DFT results

Compound  Case  Theory  Remark  Result
aqueous-phase hydrolysis of the Ge-Si linkage by water in the GeH(SiH3)F-SiH3 cluster representing SiGe  neat H₂O, 3 added explicit H₂O, direct route other than the lowest-lying one located, no intermediate adduct  LC-ωPBE-D3(BJ)/SMD//B3LYP-D4  this method missed its lab check; ωB97M-V's barriers for Ge and SiGe are far above those from measured etch rates  Δ‡G at 25 °C (greatest increase from the reactants or any preceding local minimum) 174.1 kJ/mol
ZnCl on Zn-precovered Rh(111) (11.9 Zn/nm²)  slab cell with a surface area of 1.01 nm²  rev-vdW-DF2  the surface itself rearranges  q_ads (Bader) -0.08 e; adsorption-induced work function change 0.17 eV; ω_max of the adsorbate (harmonic) 262 1/cm
free-standing HfO2 slab (parent phase: tetragonal P42/nmc, orientation: (101), cation layers: 5)  Miller indices referred to a 3.6 × 3.6 × 5.2 Å cell, 3 H2O adsorbed per 45 Å² surface cell on each side  r²SCAN+rVV10  not checked against measurements; it may have no barrier to the lower form; only metastable  avg. bond length of surface O (CN = 3) 2.11 angstrom; mean net Bader charge of surface O coordinated to 3 metal atoms -1.32 e; avg. bond length of surface O (CN = 4) 2.24 angstrom; mean net Bader charge of surface O coordinated to 4 metal atoms -1.32 e; avg. M–OH bond length (surface OH, bound to 1 cation) 2.07 angstrom; average Bader charge on surface OH species coordinated to 1 metal atom -0.69 e
(0001)-oriented wurtzite-phase ZnO, surface-hydroxylated to 5.6 bridging OH groups/nm²  surface O atom (bonded to H and 2 Zn; accepting an H bond from O; 0.2 Å above the adsorbate-free surface's top heavy atom) beside the adsorbed product of the step O-InMe2* + H2O → O-InMe(OH)* + CH4 (earlier: InMe3 binds at O-H and loses Me as CH4), surface coverage 0.92 nm⁻²  r²SCAN on r²SCAN+rVV10 geometries  the slab has an unscreened polarization field; the product may have lower forms  ground-state partial charge on O from Bader analysis -1.26 e; Bader charge on O in the core-hole state, including the charge of the hole -0.82 e
three-coordinated Si defect (2 × N, 1 × O neighbors) near the interface of Si(001) with Si2N2O  3.5 Å into the amorphous Si2N2O from interface 1, total charge 0, reaction: Si• + HCl → Si-Cl + H  LC-ωPBE  one path at one site in one model; an end point may not be fully relaxed; more than one step, with one saddle converged; the products have a lower arrangement; not checked against measurements  Ea,rev 0.24 eV
sandwich of non-crystalline HfO2 between tungsten (110) slabs enriched in oxygen by 6.2 atoms per nm²  W atom (bonded to 1 O at 2.10 Å and 9 W at 2.57 to 3.15 Å; in the electrode's outer plane) in a stack  PBEsol ΔSCF on r²SCAN geometries  atoms' shifts narrowly missed their lab check; one small model of the interface; the stack has a lower, rebuilt form  Fermi-level-referenced W 4f7/2 binding energy (calibrated with one measured line) 30.87 eV; shift in W 4f binding energy from its average over the electrode's interior tungsten atoms -0.26 eV; ΔEB(W 4f, initial state) relative to the electrode interior mean -0.20 eV; final-state contribution to the W 4f core-level shift relative to the mean line inside the electrode -0.06 eV
Ni(acac) adsorbed on Ni/Si-terminated NiSi(111)  acac: acetylacetonate  rev-vdW-DF2  -  d_min(Ni–Si), adsorbate Ni to surface Si 2.28 angstrom; shortest adsorbate-surface Ni-Ni bond length 2.60 angstrom; d_min(C–Si), adsorbate C to surface Si 1.98 angstrom; d_min(O–Si), adsorbate O to surface Si 1.69 angstrom; d_max(C-C) within the adsorbate 1.54 angstrom; maximum C–O bond distance in the adsorbate 1.45 angstrom
w-AlN  aluminum–nitrogen divacancy, charge +1, spin 1/2, about C1 symmetry, nucleus: Al with 4 N at 1.87 to 1.90 Å, 1.87 Å from the atom with the most spin  r²SCAN on HSE06 geometries  the isotropic part lacks core polarization  a_iso(²⁷Al) -28.0 MHz; ²⁷Al dipolar hyperfine coupling b (A∥ = a_iso + 2b) 0.71 MHz
•Si≡(Ge,O,Si) dangling bond near the interface of the HfO2/SiO2/Si0.5Ge0.5(001) stack with the Si0.5Ge0.5 strained to Si  0.4 Å into the Si0.5Ge0.5 from interface 4, the lower (001) face of Si0.5Ge0.5 against SiO2, total charge 0, reaction: Si-H → bare Si + H in a nearby bond  r²SCAN  one path at one site in one model; the bonds that change differ from those named; the same calculation in HSE06 missed its lab check  Ea (forward) 2.75 eV; Ea,rev 1.04 eV; ΔE = E_final − E_initial 1.72 eV
reaction Al(acac)Cl2* → AlCl2* + acac* on Al-terminated θ-CuAl2(001)  acac: acetylacetonate  optB88-vdW//rev-vdW-DF2  the same calculation in rev-vdW-DF2 missed its lab check; DFT didn't follow the whole path  transition-state energy referenced to the vapor-phase reactant -1.16 eV
OH/4H-SiC(0001) (1 OH per surface Si site)  etch step (*C)3Si(OH) + H2O(g) → (*C)2Si(OH)2 + *CH (H2O breaking the Si-C back bond), A_cell = 0.98 nm²  RPBE//r²SCAN+rVV10  r2SCAN+rVV10 missed its lab check on barriers; a higher saddle may lie on the way; on the hexagonally stacked one of this polytype's two terraces; the saddle covers only a later part of the step; the saddle covers only part of the step  Ea,rev 1.14 eV
a-In–Ga–Zn–O with cation ratio In:Ga:Zn = 2:3:1  O atom (bonded to 1 In, 2 Ga and 1 Zn at 1.84 to 2.25 Å), quenched, defect-free, sample ID 2  r²SCAN  such values missed their lab check; a learned potential made the glass  ¹⁷O C_Q 3.01 MHz; asymmetry ηQ of the quadrupole coupling tensor 0.46